Crystal  Case  Theory  Remark  Al 2p3/2 BE (vs. E_vac of the adsorbate-free surface, one-point calibration to experiment) [eV]
clean a-Al₂O₃ slab  surface Al atom (bonded to 4 O, and to O of the adsorbate; 1.1 Å below the adsorbate-free surface's top heavy atom) beside intact adsorbed MeOH, adsorption density 0.90 nm⁻²  PBEsol ΔSCF on r²SCAN+rVV10 geometries  one small patch, and a learned potential made the glass; its calibration, in a metal, may not carry over; at best metastable, as a reacted form is lower  80.18
AlN (101̄0) face with all top aluminum sites singly occupied by NH₂ and all top nitrogen sites singly occupied by hydrogen  Al atom (bonded to 2 C and Cl, and to N of the surface) of intact adsorbed AlMe2Cl, adsorption density 1.08 nm⁻²  r²SCAN ΔSCF on r²SCAN+rVV10 geometries  its lab check passed, but had no case like this; its calibration, in a metal, may not carry over  77.35